Simulation summary

According to B2GP-PLYP-D3(BJ)//ωB97X-D3(BJ), the gas-phase dissociation SiCpH → SiH + Cp (remark: not checked against measurements) has a bond dissociation energy at 0 K of 3.13 eV.
According to scalar-relativistic MP2, the isolated neutral C–Ar diatomic system (state: lowest found, energy reference: free atoms) (remark: not checked against measurements) has an interaction energy (0.35 Å apart) of 766.8 eV, an interaction energy (0.4 Å apart) of 550.6 eV, an interaction energy (0.45 Å apart) of 409.7 eV, an interaction energy (0.5 Å apart) of 315.2 eV, an interaction energy (0.6 Å apart) of 199.1 eV and an interaction energy (0.7 Å apart) of 123.7 eV.
At the HSE06 level, L21 Cu$_{2}$InLu (geometry optimized at the r²SCAN level) shows a product ρλ of resistivity and mean free path (constant mean free path) of 15.3 ×10⁻¹⁶ Ω m².
According to r2SCAN+rVV10, ZrCl$_{4}$ adsorbed at the fluorinated ($\bar{1}$11) face of monoclinic HfO$_{2}$, 18.3 F per square nanometre (molecularly adsorbed at 0.76 per nm²) (remark: partly dissociated, with a bond stretched by over 18%; the surface is metastable, as it has a lower form) has a deformation energy of the surface of 1.47 eV, a deformation energy of the adsorbate of 2.17 eV, an interaction energy of the deformed adsorbate and surface of -4.58 eV, a nonlocal dispersion term of the adsorption energy of -0.55 eV, a zero-point energy change on adsorption of 0.03 eV and a highest harmonic wavenumber of the adsorbate of 404 cm-1.
At the HSE06 level, a Si-on-F substitution (Si$_{F}$) in rhombohedral AlF$_{3}$ (remark: a charge may not be stable) shows an emission width at 300 K (electron capture at charge +2) of 0.91 eV.
At the r2SCAN level, an ordered alloy with In on 1 of 2 Ga sites in GaN [P63mc] (wurtzite structure, neutral GaInN2 cell of symmetry P3m1, In fills whole (0001) planes, in tension along [0001], other stresses relaxed) (remark: not checked against measurements; earlier instabilities weren't tested) shows an ideal tensile strength (first peak of the true stress) of 29.9 GPa, an engineering tensile strain at the peak stress of 15 % and a change in the ideal tensile strength from the pure host's of -13.5 %.
According to r2SCAN, Ce on Mg's site in MgO [Fm-3m] has a distance from the Ce atom to its nearest neighbour, O (charge +2) of 2.19 Å, a displacement of the Ce atom from the lattice site (charge +2) of 0.01 Å, a distance from the Ce atom to its nearest neighbour, O (charge +1) of 2.26 Å and a displacement of the Ce atom from the lattice site (charge +1) of 0.00 Å.
According to r2SCAN+rVV10 on r2SCAN geometries, the recoil ejection of O from the surface of W(110), with half a layer of O in threefold hollows (2×1) (outermost O atom with 3 O-W bonds to the surface, recoil along the outward surface normal, 1.13 nm² cell, 0 K) (remark: the same calculation in r2SCAN missed its lab check on differences between elements' cohesive energies) has a frozen-atom removal energy (to take neutral O far away with every atom frozen) of 7.50 eV.
At the HSE06 level, Al on Mo's site in a stack of monoclinic HfO2(010) between Mo(110) electrodes with 5.6 more O per nm² (outermost electrode layer at interface 1, site coordinated by 9 Mo + 2 O, 9.4×10¹³ cm⁻²) (remark: one site in one model) shows a Bader charge of the Al atom of 1.70 e.
At the HISS level, a-In-Ga-Zn-O with an In:Ga:Zn atomic ratio of 1:3:6 (remark: a learned potential made the glass; larger cells give narrower gaps) shows a calculated gap with tail states of 3.53 eV.
According to ωB97M-V//ωB97X-D3(BJ), the gas-phase dissociation BH(OMe)⁺ → BH + OCH3⁺ (rearranged) (remark: not checked against measurements) has a dissociation energy at 0 K of 5.95 eV.
According to RPBE on rescaled r2SCAN geometries, one oxygen atom captured by a single vacancy in V [Im$\bar{3}$m] (O neighboring 5 V, incl. vacancy formation, μ_O from H$_{2}$O with H$_{2}$ as product) (remark: not checked against measurements; run without spin, though r2SCAN would give the crystal moments) has a solution energy (without zero-point energy) of 0.44 eV and a solution energy (with zero-point energy from r2SCAN) of 0.24 eV.
According to ωB97M-V/SMD//B3LYP-D4, Ge–Ge bond cleavage in the SiGe cluster model Ge(GeH$_{3}$)(SiH$_{3}$)(OH)-GeH$_{3}$ by F⁻ in aqueous solution (1 M etchant, +3 explicit H2O, direct reaction, no adduct formed) (remark: this method missed its lab check; the vibrations don't confirm a saddle) has an electronic energy of the first transition state relative to the separated reactants (Ge-F forms and Ge-Ge breaks) of 48.9 kJ/mol.
At the ωB97M-V//r2SCAN+rVV10 level, an inhibitor layer of aniline (bound by aniline → C6H6N* + H*, opening a bond of the surface) on methylated a-SiO$_{2}$ (SiOCH model) with 2.8 Si-CH$_{3}$ and 1.4 OH per nm² (surface cell area 1.45 nm²) (remark: r2SCAN+rVV10 missed its lab check on layers' densities and losses; one patch of a glass that a learned potential made; sensitive to the site; the slab may have a lower form; this layer may not form) shows a reaction energy per added molecule (from 0 to 0.7 per nm²) of -0.97 eV, a reaction energy per added molecule (from 0.7 to 1.4 per nm²) of -0.69 eV, a reaction energy per added molecule (from 1.4 to 2.1 per nm²) of -0.44 eV, a reaction energy per added molecule (from 2.1 to 2.8 per nm²) of -0.19 eV, a reaction energy per added molecule (from 2.8 to 3.4 per nm²) of -0.44 eV and a reaction energy per added molecule (from 3.4 to 4.1 per nm²) of -0.37 eV.
According to optB88-vdW//rev-vdW-DF2, on Ni(111), the step Ni(cyclo-CCHCHCHCH)(CH$_{2}$CHCH$_{2}$)(a) → Ni(CH$_{2}$CHCH$_{2}$)(a) + cyclo-CCHCHCHCH(a) (remark: the same calculation in rev-vdW-DF2 missed its lab check; no saddle, and the path may rise further; the top lies below the separated reactants or products) has an energy of the proposed path's top above the adsorbed reactant of 0.79 eV.
According to B2GP-PLYP-D3(BJ)//ωB97X-D3(BJ), gaseous ScCl3 (name: scandium trichloride) (remark: not checked against measurements) has a vertical ionization energy of 11.50 eV, an adiabatic ionization energy of 10.95 eV, a vertical electron affinity of 1.54 eV, an adiabatic electron affinity of 1.79 eV and an anion vertical detachment energy of 2.06 eV.
At the PBEsol (partly with r2SCAN force constants) + T-matrix and Boltzmann transport level, a Ga-on-In substitution (Ga$_{In}$) in bixbyite In$_{2}$O$_{3}$ (In site with S$_{6}$ symmetry, neutral charge state, defect concentration 1 × 10²⁰ cm⁻³) (remark: the same calculation in r2SCAN missed its lab check) shows a mean phonon-defect scattering rate from the force-constant change alone (0.5 THz) of 0.0023 ns⁻¹, a mean phonon-defect scattering rate from the force-constant change alone (1 THz) of 0.036 ns⁻¹, a mean phonon-defect scattering rate from the force-constant change alone (1.5 THz) of 0.21 ns⁻¹, a mean phonon-defect scattering rate from the force-constant change alone (2 THz) of 0.82 ns⁻¹, a mean phonon-defect scattering rate from the force-constant change alone (3 THz) of 7.6 ns⁻¹ and a mean phonon-defect scattering rate from the force-constant change alone (4 THz) of 8.8 ns⁻¹.
At the HSE06+rVV10 on r2SCAN+rVV10 geometries level, single Cu atom on S-deficient freestanding monolayer 1T-HfS$_{2}$, one S atom removed from the top surface (remark: not checked against measurements) shows a barrier to pass through the sheet from where it lands (from above) of 1.78 eV and a barrier to pass through the sheet from where it lands (from below) of 0.52 eV.
At the r2SCAN with semicore states level, an O atom (bonded to 4 In at 2.06 to 2.54 Å) in amorphous indium gallium zinc oxide with an atomic ratio of In:Ga:Zn = 3:2:1 (quenched sample no. 2, free of defects) (remark: such values missed their lab check; a learned potential made the glass) shows a quadrupole coupling C_Q of ¹⁷O of 2.50 MHz.
At the HSE06 + Boltzmann transport with a constant mean free path level, AgIn$_{3}$Zr$_{5}$ [P6$_{3}$/mcm] (geometry optimized at the r²SCAN level) (remark: the same calculation in r2SCAN missed its lab check; a component's sign depends on the scattering that is assumed; so anisotropic that a polycrystal's value can lie far from the mean) shows an ordinary weak-field Hall coefficient at 295 K (negative if electron-like) (field along a) of -0.829 ×10⁻¹⁰ m³/C, an ordinary weak-field Hall coefficient at 295 K (negative if electron-like) (field along c) of 5.86 ×10⁻¹⁰ m³/C and an ordinary weak-field Hall coefficient at 295 K (negative if electron-like) (averaged over directions) of 1.40 ×10⁻¹⁰ m³/C.
According to a mean-field microkinetic model on rev-vdW-DF2 (worse than guessing on published processes), thermal ALD of Mo on Mo(110) using MoI$_{4}$ and N$_{2}$H$_{4}$ (doses: 10 Pa for 2 s then 100 Pa for 10 s, with 5 s purges) (remark: this model missed its lab check; saturation is unsure, as dense layers rebuild the surface; by-products leave only because the model's crowding weakens their binding; unlimited, CVD-like growth from an endless supply of gas, with solid MoN favoured) has a net Mo growth per cycle (300 °C) of 2.1 atoms/nm².
According to PBE0-D3(BJ)//ωB97X-D3(BJ), dissociative electron ionisation of an isolated SiF$_{2}$ClBr molecule into SiF$_{2}$Cl⁺, atomic bromine and 2 outgoing electrons (remark: not checked against measurements) has a thermochemical threshold energy at 0 K of 12.73 eV.
At the harmonic transition-state theory on RPBE//rev-vdW-DF2 level, Rh(211): cyclo[CH$_{2}$CH$_{2}$CH$_{2}$CHCH]* → cyclo[CH$_{2}$CH$_{2}$CHCHCH]* + H* shows a log10 of the forward rate constant in s⁻¹ (200 °C) of 10.7, a log10 of the forward rate constant in s⁻¹ (300 °C) of 11.1, a log10 of the forward rate constant in s⁻¹ (400 °C) of 11.5, a log10 of the backward rate constant in s⁻¹ (300 °C, per site at unit coverages) of 7.5 and a log10 of the reaction probability per collision from the gas (300 °C) of -0.4.
According to ωB97M-V/C-PCM//B3LYP-D4, the Si-O bond-breaking reaction of the SiON model cluster Si(NHSiH$_{3}$)(OSiH$_{3}$)(OH)-OSiH$_{3}$ by acid hydrolysis with H$_{3}$O⁺ as the aqueous etchant (extra explicit waters: 3, etchant: 1 M, mechanism: associative) (remark: this method missed its lab check; in ωB97M-V/SMD it lies below a neighboring minimum, so is no barrier from that side) has a Gibbs energy of the second transition state relative to the separated reactants (H transfer, 25 °C) of 41.2 kJ/mol.
At the HSE06 level, a Ge-on-N substitution (Ge$_{N}$) in wurtzite AlN [P6$_{3}$mc] (defect charge +1, total spin 1, approximate point group Cs) shows a net spin on all the Al atoms of 0.47 electrons, a net spin on all the Ge atoms of 0.93 electrons and a net spin on all the N atoms of 0.60 electrons.
At the LC-ωPBE-D3(BJ)/SMD//B3LYP-D4 level, the aqueous cleavage of the Si-H bond of Si-H on the dimer of a nine-atom cage cut from Si(100) and capped with H (a cluster model of silicon) by water (model with 3 extra explicit waters, reacting associatively in pure water) (remark: this method missed its lab check; in ωB97M-V/SMD it lies below a neighboring minimum, so is no barrier from that side) shows a Gibbs energy of the first transition state relative to the separated reactants (Si-O forms and 2 H transfers, 25 °C) of 120.1 kJ/mol.
At the r2SCAN + T-matrix and Boltzmann transport level, a Ta-on-Al substitution (Ta$_{Al}$) in sapphire (Al$_{2}$O$_{3}$) (charge state +2, free-carrier scattering neglected, defect concentration 1 × 10²⁰ cm⁻³, T = 300 K, RTA) (remark: this method missed its lab check on dopants that give free carriers; the defect's scattering is probably a little low; may not be converged in the phonon mesh) shows a phonon frequency (below which 50% of the heat is carried) of 5.4 THz and a phonon mean free path (below which 50% of the heat is carried) of 28 nm.
At the rev-vdW-DF2 level, a single Si-for-Co substitution 4.1 Å under the mixed Al–Co termination of CoAl(110) (remark: this method missed its lab check on pure metals) shows a substitution energy (Si taken from solid Si, Co returned to ferromagnetic solid Co) of 2.20 eV.
According to r2SCAN, an In atom (bonded to 5 O and 1 H; to 5 O without the defect; 1.82 Å from the defect) at an O vacancy holding two H (charge 0; as two H on metals; the missing O was bonded to 4 In; nearest metals In at 2.1 Å, In at 2.2 Å, In at 2.2 Å, In at 2.3 Å and Zn at 3.5 Å) in amorphous ternary oxide containing indium and zinc in a mole ratio of 1 to 1 (remark: not checked against measurements; a learned potential made the glass; with the core hole its sign may differ) has an initial-state In 1s binding-energy shift (relative to its element's mean in the defect-free film) of 0.12 eV and an initial-state In 1s binding-energy shift (relative to the same atom without the defect) of 0.01 eV.
According to r2SCAN, an O vacancy near the interface of monoclinic HfO$_{2}$ with its (001) face on amorphous SiO$_{2}$ (0.2 Å into the monoclinic HfO2 from interface 1, total charge +2, reaction: H in the O vacancy + H on a nearby anion → the vacancy + H2) (remark: one path at one site in one model; the bonds that change differ from those named; may include a change elsewhere in the stack; more than one step, with one saddle converged; only H's modes are counted; not checked against measurements) has a zero-point correction to the forward barrier (with hydrogen) of -0.135 eV, a zero-point correction to the forward barrier (with deuterium) of -0.096 eV, a zero-point correction to the reverse barrier (with hydrogen) of 0.080 eV, a zero-point correction to the reverse barrier (with deuterium) of 0.056 eV, a zero-point correction to the reaction energy (with hydrogen) of -0.215 eV and a zero-point correction to the reaction energy (with deuterium) of -0.152 eV.
At the HSE06 on r2SCAN geometries level, an O atom (bonded to 3 In and 1 Zn; 3.89 Å from the defect) at interstitial H (charge +1; as a hydroxyl; nearest metals In at 2.6 Å, In at 2.7 Å, In at 2.8 Å, Ga at 2.8 Å and In at 3.0 Å) in amorphous indium gallium zinc oxide with an atomic ratio of In:Ga:Zn = 3:1:1 (remark: such values missed their lab check; a learned potential made the glass) shows a quadrupole coupling C_Q of ¹⁷O of 2.30 MHz.
According to r2SCAN-D4//ωB97X-D3(BJ), gaseous Mn(CO)4⁻ (triplet, anion of: tetracarbonylmanganese) (remark: the singlet is spin-contaminated, so the true gap is probably about twice this) has an electronic energy of the singlet relative to the triplet of 0.19 eV.